Simulation summary

1. CaGe2O5 (Pbam, orthorhombic): r2SCAN shifted to the HSE06 gap n_∞ 1.86, electronic part of the relative permittivity (ε_el) 3.44, 589 nm refractive index 1.88, Δn(λ → ∞) 0.068, birefringence value (Δn) at λ = 589 nm 0.073, ν_d 51
2. TmKS2 (R-3m, rhombohedral): r2SCAN shifted to the HSE06 gap n_∞ 2.13, electronic part of the relative permittivity (ε_el) 4.53, 589 nm refractive index 2.22, Δn(λ → ∞) 0.093, birefringence value (Δn) at λ = 589 nm 0.116, ν_d 17
3. RbCsGeSe2S (C2/m, monoclinic): r2SCAN+rVV10 shifted to the HSE06 gap n_∞ 2.06, electronic part of the relative permittivity (ε_el) 4.25, 589 nm refractive index 2.16, Δn(λ → ∞) 0.128, birefringence value (Δn) at λ = 589 nm 0.148, E_onset (direct absorption, α = 1/μm) 2.98 eV
4. CdGe3Br8 (R-3m, rhombohedral): r2SCAN+rVV10 shifted to the HSE06 gap n_∞ 2.32, electronic part of the relative permittivity (ε_el) 5.37, 589 nm refractive index 2.45, Δn(λ → ∞) 0.078, birefringence value (Δn) at λ = 589 nm 0.094, ν_d 13
5. Sr3MoO6 (R-3): r2SCAN shifted to the HSE06 gap n_∞ 2.01, electronic part of the relative permittivity (ε_el) 4.05, 589 nm refractive index 2.09, Δn(λ → ∞) 0.027, birefringence value (Δn) at λ = 589 nm 0.030, ν_d 18
6. MoW2Te2Se4 (P3m1, trigonal): r2SCAN+rVV10 shifted to the HSE06 gap n_∞ 3.63, electronic part of the relative permittivity (ε_el) 13.2, 589 nm refractive index 4.33, Δn(λ → ∞) 0.780, birefringence value (Δn) at λ = 589 nm 1.187, E_onset (direct absorption, α = 1/μm) 1.51 eV
7. Fe3Pb8F24 (P-1, triclinic): r2SCAN+U shifted to the HSE06 gap n_∞ 1.81, electronic part of the relative permittivity (ε_el) 3.29, 589 nm refractive index 1.85, Δn(λ → ∞) 0.025, birefringence value (Δn) at λ = 589 nm 0.031, E_onset (direct absorption, α = 1/μm) 3.35 eV
8. Ra3In2O5F2 (I4/mmm): r2SCAN shifted to the HSE06 gap n_∞ 1.89, electronic part of the relative permittivity (ε_el) 3.57, 589 nm refractive index 1.93, Δn(λ → ∞) 0.030, birefringence value (Δn) at λ = 589 nm 0.037, ν_d 30
9. Be2CdSe3 (Fdd2, orthorhombic): r2SCAN shifted to the HSE06 gap n_∞ 2.42, electronic part of the relative permittivity (ε_el) 5.85, 589 nm refractive index 2.54, Δn(λ → ∞) 0.045, birefringence value (Δn) at λ = 589 nm 0.056, ν_d 17
10. PbBa3Br4F4 (P4mm, tetragonal): r2SCAN+rVV10 shifted to the HSE06 gap n_∞ 1.88, electronic part of the relative permittivity (ε_el) 3.54, 589 nm refractive index 1.92, Δn(λ → ∞) 0.028, birefringence value (Δn) at λ = 589 nm 0.032, ν_d 31
11. FeKGe2O6 (C2/c, monoclinic): r2SCAN+U shifted to the HSE06 gap n_∞ 1.85, electronic part of the relative permittivity (ε_el) 3.41, 589 nm refractive index 1.89, Δn(λ → ∞) 0.068, birefringence value (Δn) at λ = 589 nm 0.080, ν_d 26
12. HgNaRb2F6 (I4/mmm, tetragonal): r2SCAN shifted to the HSE06 gap n_∞ 1.78, electronic part of the relative permittivity (ε_el) 3.16, 589 nm refractive index 1.34, Δn(λ → ∞) 0.032, birefringence value (Δn) at λ = 589 nm 0.315, E_onset (direct absorption, α = 1/μm) 1.40 eV
13. Sr3GeO (Imma, orthorhombic): r2SCAN+rVV10 shifted to the HSE06 gap n_∞ 3.46, electronic part of the relative permittivity (ε_el) 11.9, 589 nm refractive index 3.42, Δn(λ → ∞) 0.098, birefringence value (Δn) at λ = 589 nm 0.069, E_onset (direct absorption, α = 1/μm) 0.65 eV
14. C16H12FNO2S (P-1, triclinic): r2SCAN+rVV10 shifted to the HSE06 gap n_∞ 1.80, electronic part of the relative permittivity (ε_el) 3.25, 589 nm refractive index 1.86, Δn(λ → ∞) 0.328, birefringence value (Δn) at λ = 589 nm 0.394, ν_d 19
15. CaMnPH (P4/nmm): r2SCAN shifted to the HSE06 gap n_∞ 2.96, electronic part of the relative permittivity (ε_el) 8.77, 589 nm refractive index 3.50, Δn(λ → ∞) 0.200, birefringence value (Δn) at λ = 589 nm 0.477, E_onset (direct absorption, α = 1/μm) 1.61 eV
16. C4H8ClCuOS (P21/c, monoclinic): r2SCAN+rVV10 shifted to the HSE06 gap n_∞ 1.77, electronic part of the relative permittivity (ε_el) 3.14, 589 nm refractive index 1.80, Δn(λ → ∞) 0.018, birefringence value (Δn) at λ = 589 nm 0.019, ν_d 37
17. Pa2PbNa2O7 (Imm2, orthorhombic): r2SCAN shifted to the HSE06 gap n_∞ 1.97, electronic part of the relative permittivity (ε_el) 3.88, 589 nm refractive index 2.02, Δn(λ → ∞) 0.052, birefringence value (Δn) at λ = 589 nm 0.052, ν_d 30
18. AuAsP2O8 (C2/m): r2SCAN shifted to the HSE06 gap n_∞ 1.73, electronic part of the relative permittivity (ε_el) 2.99, 589 nm refractive index 1.76, Δn(λ → ∞) 0.080, birefringence value (Δn) at λ = 589 nm 0.102, ν_d 26
19. C3H6N8O (P21/c): r2SCAN+rVV10 shifted to the HSE06 gap n_∞ 1.76, electronic part of the relative permittivity (ε_el) 3.10, 589 nm refractive index 1.81, Δn(λ → ∞) 0.425, birefringence value (Δn) at λ = 589 nm 0.480, ν_d 21
20. Ba4Sb4Se11 (Pnnm): r2SCAN+rVV10 shifted to the HSE06 gap n_∞ 3.07, electronic part of the relative permittivity (ε_el) 9.41, 589 nm refractive index 3.83, Δn(λ → ∞) 0.253, birefringence value (Δn) at λ = 589 nm 0.660, E_onset (direct absorption, α = 1/μm) 1.73 eV
21. NbRb2I2Cl4 (Fmmm, orthorhombic): r2SCAN+rVV10 shifted to the HSE06 gap n_∞ 1.94, electronic part of the relative permittivity (ε_el) 3.78, 589 nm refractive index 2.03, Δn(λ → ∞) 0.157, birefringence value (Δn) at λ = 589 nm 0.203, E_onset (direct absorption, α = 1/μm) 1.86 eV
22. FrGdZnSe3 (Cmcm): r2SCAN+rVV10 shifted to the HSE06 gap n_∞ 2.32, electronic part of the relative permittivity (ε_el) 5.36, 589 nm refractive index 2.46, Δn(λ → ∞) 0.113, birefringence value (Δn) at λ = 589 nm 0.147, ν_d 12
23. TcNa3KO5 (C2/m, monoclinic): r2SCAN shifted to the HSE06 gap n_∞ 1.88, electronic part of the relative permittivity (ε_el) 3.54, 589 nm refractive index 1.89, Δn(λ → ∞) 0.207, birefringence value (Δn) at λ = 589 nm 0.312, E_onset (direct absorption, α = 1/μm) 1.88 eV
24. Dion–Jacobson Nb2PrRbO7 (Imma, orthorhombic): r2SCAN shifted to the HSE06 gap n_∞ 2.02, electronic part of the relative permittivity (ε_el) 4.06, 589 nm refractive index 2.06, Δn(λ → ∞) 0.035, birefringence value (Δn) at λ = 589 nm 0.025, ν_d 29
25. C32H24N2O2 (P-1): r2SCAN+rVV10 shifted to the HSE06 gap n_∞ 1.94, electronic part of the relative permittivity (ε_el) 3.78, 589 nm refractive index 2.06, Δn(λ → ∞) 0.527, birefringence value (Δn) at λ = 589 nm 0.694, ν_d 8.8
26. YCa2SbO6 (Pc, monoclinic): r2SCAN shifted to the HSE06 gap n_∞ 1.87, electronic part of the relative permittivity (ε_el) 3.50, 589 nm refractive index 1.90, Δn(λ → ∞) 0.032, birefringence value (Δn) at λ = 589 nm 0.033, ν_d 48
27. Co(H2PO2)Cl·H2O (Pbca, orthorhombic): r2SCAN+U+rVV10 shifted to the HSE06 gap n_∞ 1.68, electronic part of the relative permittivity (ε_el) 2.84, 589 nm refractive index 1.70, Δn(λ → ∞) 0.053, birefringence value (Δn) at λ = 589 nm 0.056, ν_d 49
28. Pu2TlRbCl8 (P2/m, monoclinic): r2SCAN+rVV10 shifted to the HSE06 gap n_∞ 1.69, electronic part of the relative permittivity (ε_el) 2.86, 589 nm refractive index 1.71, Δn(λ → ∞) 0.094, birefringence value (Δn) at λ = 589 nm 0.102, ν_d 44
29. Ba2BeAs2 (Ibam): r2SCAN+rVV10 shifted to the HSE06 gap n_∞ 2.99, electronic part of the relative permittivity (ε_el) 8.94, 589 nm refractive index 3.57, Δn(λ → ∞) 0.266, birefringence value (Δn) at λ = 589 nm 0.151, E_onset (direct absorption, α = 1/μm) 1.17 eV
30. NiHgF2 (Fdd2, orthorhombic): r2SCAN+U shifted to the HSE06 gap n_∞ 2.24, electronic part of the relative permittivity (ε_el) 5.01, 589 nm refractive index 2.47, Δn(λ → ∞) 0.078, birefringence value (Δn) at λ = 589 nm 0.082, E_onset (direct absorption, α = 1/μm) 1.68 eV
31. V4SiTe4S4 (F-43m, cubic): r2SCAN shifted to the HSE06 gap n_∞ 3.54, electronic part of the relative permittivity (ε_el) 12.5, 589 nm refractive index 3.88, E_onset (direct absorption, α = 1/μm) 0.97 eV, computed absorption onset relative to the band gap 0.08 eV, E_onset (direct absorption, α = 10/μm) 1.11 eV
32. SrTcTeO6 (P312): r2SCAN shifted to the HSE06 gap n_∞ 1.97, electronic part of the relative permittivity (ε_el) 3.89, 589 nm refractive index 2.04, Δn(λ → ∞) 0.203, birefringence value (Δn) at λ = 589 nm 0.260, ν_d 18